First-principles data

- amorphous InGaZnO4 with a low mass density of 5.53 g cm⁻³, Zn atom (bonded to 4 O; 3.77 Å from the defect) at interstitial H (charge -1; as H on metal; nearest metals Ga at 1.6 Å, Zn at 2.0 Å, Ga at 2.6 Å, Zn at 3.1 Å and In at 3.2 Å): r2SCAN meta-GGA (remark: not checked against measurements; a learned potential made the glass; usually not the lowest form at this charge; without the cell's charged background, about 0.2 eV higher per unit of positive charge; with the core hole its sign may differ) Zn 1s binding energy shift in the initial-state approximation, relative to the Zn mean in the pristine film -0.49 eV, initial-state Zn 1s core-level binding energy shift relative to the same atom in the defect-free structure -0.32 eV
- pair of neutral B and Al atoms in vacuum, lowest electronic state found, head-on collision, vs. center-of-mass energy: scalar-relativistic MP2 (remark: not checked against measurements) distance of closest approach at 1000 eV 0.259 Å, distance of closest approach at 3000 eV 0.1388 Å
- single Mo adatom on 3% biaxially tensile-strained Rh(111): transition-state theory on PBEsol (remark: not checked against measurements) rate constant k_hop(25 °C) per path, easiest direction 19000 s⁻¹, rate constant k_hop(100 °C) per path, easiest direction 890000 s⁻¹, rate constant k_hop(250 °C) per path, easiest direction 6.9e+07 s⁻¹, rate constant k_hop(400 °C) per path, easiest direction 7.7e+08 s⁻¹
- Cl-covered Si(001)-2×1, band of the Ge-Cl stretch of Cl bonded to Ge (one mode per cell) at the reacting site before the step SiCl2(g) + Cl* → SiCl3* (at a surface Ge atom next to Ge), 2.4 nm² cell: r2SCAN+rVV10 average bond length for the stretching mode 2.162 Å, Cartesian IFC between the bonded atoms in the bond direction 12.9 eV/Å²